Computed values

## Cd3Mg2S4Se (Imm2)
WC results
harmonic average of the effective mass of holes over crystal directions: 0.445 m_e

## intermetallic AgIn5 (P-62m)
r²SCAN results
mean density of states in a window of roughly ±0.2 eV centred on EF: 0.420 states/eV per atom
isotropically averaged Drude plasma energy: 8.306 eV
in-plane Drude plasma frequency: 8.380 eV
intraband plasma energy for polarisation parallel to the c axis: 8.157 eV
direction-averaged resistivity scaling figure of merit (ρ0λ): 9.173 10⁻¹⁶ Ω m²
ρλ perpendicular to the c-axis: 9.131 10⁻¹⁶ Ω m²

## chalcopyrite GeMgP2
GGA-PBEsol results
elastic constant C44: 44.56 GPa
ν_VRH: 0.308
longitudinal wave speed cL in a polycrystal: 6.021 km/s
S-wave velocity of the polycrystalline material: 3.173 km/s
θD from the mean sound velocity: 377.4 K

## CGe (P4_2/mnm)
GGA-PBEsol results
cell volume per atom: 12.5 Å³/atom